Computed values

3C-silicon carbide, missing Si atom (v_Si), 3C polytype, charge -1, spin 3/2, about Td symmetry; r2SCAN on HSE06 geometries; spin population summed over all C atoms 2.90 electrons; spin population summed over all Si atoms 0.10 electrons